Computed values

[HSE06] GaB3N2P2, sheet, -2% uniaxial strain in its plane, at right angles to a shortest lattice vector (remark: doubtful: the cell may not be fully relaxed): a-axis length = 3.061 Å, in-plane strain perpendicular to the loading direction = 0.160 %
[r²SCAN] Rh5Sn3 (Cmmm), -1.2% biaxial strain in the (001) plane: a-axis length = 7.258 Å, b = 8.319 Å, unit-cell edge length c = 4.196 Å, calculated density = 11.41 g/cm3, average distance from each atom to its closest neighbor = 2.688 Å, smallest first-neighbour distance of rhodium = 2.614 Å